r2SCAN+rVV10 gives the reaction H(g) + CH3* → CH2* + H2(g) (abstraction by a radical) at a surface C atom on otherwise H-passivated C(111) diamond surface (with an H-terminated C neighbour, 0.88 nm² supercell) (remark: not checked against measurements) an adsorption energy before reaction (negative if bound) of -0.12 eV, an overall reaction energy, from separated reactants to separated products of -0.34 eV, an E(adsorbed products) − E(separated reactants), before desorption of -0.38 eV and a ΔE_des of the gaseous product of 0.05 eV. rev-vdW-DF2 predicts that the W(100) slab with a single P-for-W substitution at 3.1 Å depth (remark: this method missed its lab check on pure metals) has a substitution energy of P for W (P referenced to gas-phase PH3 minus 3/2 H2, W to solid W) of 0.79 eV and a solute segregation energy (zero at the corresponding site 4.6 Å deep, negative where this site is more stable) of -0.61 eV. HSE06 on r2SCAN+rVV10 geometries predicts that perovskite (SrTiO3)_8 containing 7 substitutional Ca at Sr positions (one quasi-random cell, stress-free, space group Pm) (remark: not checked against measurements) has a calculated VBM–CBM gap of 3.94 eV. HSE06-D3(BJ)//r2SCAN+rVV10 predicts that the reaction SiH2Cl* → SiH2* + Cl* (decomposition of an adsorbed fragment; the group's Cl moves to a surface Si atom that is two bonds from its site, and its Si atom bonds to a surface Si atom that is bonded to its site) at neighbouring atoms of two dimers in one row (Si-SiH2Cl and Si-Cl) on otherwise clean Si(001)-2×1 (2.36 nm² cell) (remark: not checked against measurements) has a ΔEr to the product at the lowest-energy site found of -0.93 eV. HSE06 (relaxed in HSE06) gives the V_O-2H complex in a-InGaZnO with In:Ga:Zn = 3:1:1 (mean of the values at the individual sites) (remark: a learned potential made the glass; not checked against measurements) a lowest Em for one H jump from metal to metal, charge 0 of 0.62 eV and a min. single-hop barrier (2 metal-bound H → 1 metal-bound H + OH, charge 0) of 1.33 eV. ωB97M-V without VV10//ωB97X-D3(BJ) gives gaseous GeHBr2 (name: dibromogermyl radical) a μ of 1.59 D. scalar-relativistic r2SCAN predicts that an isolated pair of neutral Ag and I atoms (lowest electronic state found, positive if the I end is positive) has a dipole moment at a separation of 1.4 Å of -1.79 D, a dipole moment at a separation of 1.5 Å of -2.24 D, a dipole moment at a separation of 1.6 Å of -2.59 D, a dipole moment at a separation of 1.8 Å of -3.10 D, a dipole moment at a separation of 2 Å of -3.53 D and a dipole moment at a separation of 2.2 Å of -3.94 D. PBEsol + dilute-defect thermodynamics predicts that a Pd_i center in Pd2Al3 in P-3m1, trigonal (in an interstitial hole (non-split), lowest formation energy among the sites found) (remark: not checked against measurements) has an effective defect formation energy E_f,eff from the local Arrhenius slope of concentration at 300 °C, stoichiometric compound of 0.48 eV, an Arrhenius formation energy at 300 °C in Al-rich material (0.2 at.% excess Al) of 0.85 eV and an Arrhenius formation energy at 300 °C in Pd-rich material (0.2 at.% excess Pd) of 0.01 eV. r2SCAN+rVV10 predicts that a 2-atom Ir cluster on bare Si0.5Ge0.5(100), with buckled dimers (p(2×2)) (best structure found, including reacted configurations) (remark: this method missed its lab check; an atom lies within the surface; may include a change of the surface itself; it reacts with the surface, and a lower structure may well be missing) has an Eb = [n E_adatom/slab − E_cluster/slab − (n − 1) E_slab]/n of 0.51 eV. HSE06 ΔSCF on r2SCAN+rVV10 geometries predicts that a Cl atom (bonded to Si) of intact adsorbed SiH2Cl2 on pristine am-InGaZnO4 surface (coverage 0.86 × 10¹⁴ cm⁻²) (remark: not checked against measurements; one small patch, and a learned potential made the glass; at best metastable, as a reacted form is lower) has a Cl 2p3/2 binding energy shift relative to Cl bonded to Si in gas-phase SiH2Cl2 of 0.34 eV. LAK on r2SCAN geometries gives an O atom (bonded to 1 In and 2 Ga at 1.83 to 2.18 Å) in amorphous InGaZnO_x (In/Ga/Zn molar ratio 1/2/1) (sample 3, generated by quenching, no defect introduced) (remark: such values missed their lab check; a learned potential made the glass) an electric quadrupole coupling constant C_Q of the O-17 nucleus of 4.85 MHz. transition-state theory on rev-vdW-DF2//r2SCAN+rVV10 gives tetrakis(dimethylamido)hafnium adsorbed on a full inhibitor layer of ethanol (bound by EtOH + OH* → C2H5O* + H2O; 5.4 per nm²) on amorphous Al2O3 with 7.2 OH per nm² (1.11 nm² cell, gas at 10 Pa) (remark: not checked against measurements; one patch of a glass that a learned potential made; the slab has a lower form; with estimated vibrations) a log10 θeq of the intact molecule at 250 °C, neglecting reactions of -9.5. ωB97M-V//r2SCAN+rVV10 with a CCSD(T) cluster correction predicts that the etch step (*N)2SiF2 + H2(g) → (*N)SiHF2 + *NH (H2 breaking the Si-N back bond; once the site has reacted with 1 HF; the site also has a dative bond to *NH2) on NH2/NH-terminated β-Si3N4(0001) (6.0 and 6.0 nm⁻², respectively) (A = 1.50 nm² per surface cell) (remark: not checked against measurements) has an adsorption energy before reaction (negative if bound) of -0.10 eV. transition-state theory on optB88-vdW//r2SCAN+rVV10 predicts that the reaction O-H* + Ti(NMe2)4 → O-Ti(NMe2)3* + HNMe2 (Ti(NMe2)4 = tetrakis(dimethylamido)titanium) at a full inhibitor layer of acetic acid (bound by AcOH + OH* → C2H3O2* + H2O; 3.4 per nm²) on amorphous SiO2 with 4.1 OH/nm² (cell footprint 1.45 nm², gas pressure set to 10 Pa) (remark: not checked against measurements; from a constrained structure, not a true saddle; one patch of a glass that a learned potential made; the slab has a lower form; with estimated vibrations) has a log10 of the rate constant from the adsorbed state in s⁻¹ at 250 °C of 0.6. ωB97M-V//ωB97X-D3(BJ) predicts that the gas-phase dissociation BCl(OiPr)⁺ → BCl + OiPr⁺ (rearranged) (remark: not checked against measurements) has a fragmentation energy at 0 K of 3.53 eV. r2SCAN predicts that the Al_Si–H_i complex in sinoite (Si2N2O) (charge 0, C1 symmetry, local vibrational mode: the highest of 2, mainly a stretch of N-H) has a single-mode anharmonic fundamental ν01 of 3157 cm-1, an anharmonic wavenumber of the first overtone of 6168 cm-1, an anharmonic fundamental frequency with H replaced by D of 2332 cm-1, a hydrogen-to-deuterium ratio of anharmonic vibrational wavenumbers of 1.354 and a relative anharmonic shift from the harmonic wavenumber of -4.4 %.